- BH2 adsorbed on Ir(211) precovered with 1.6 hfac per nm², 1.82 nm² cell, hfac: hexafluoroacetylacetonate: RPBE//rev-vdW-DF2 (remark: the same calculation in rev-vdW-DF2 missed its lab check on clean surfaces; an adsorbed state may be short-lived; the clean surface's cell may differ in width) shift in adsorption energy vs. the clean surface (positive if weaker) 0.36 eV
- COOH on Ru(0001) in the presence of preadsorbed acac (2.5 ligands/nm²), 1.59 nm² cell, acac: acetylacetonate: RPBE//rev-vdW-DF2 (remark: the same calculation in rev-vdW-DF2 missed its lab check on clean surfaces; the clean surface's cell may differ in width) shift in adsorption energy vs. the clean surface (positive if weaker) -0.26 eV
- chd adsorbed on Mo(110) precovered with 2.3 (EtCp) per nm², 1.75 nm² cell, chd: 1,3-cyclohexadiene: RPBE//rev-vdW-DF2 (remark: the same calculation in rev-vdW-DF2 missed its lab check on clean surfaces; the clean surface's cell may differ in width) shift in adsorption energy vs. the clean surface (positive if weaker) 2.33 eV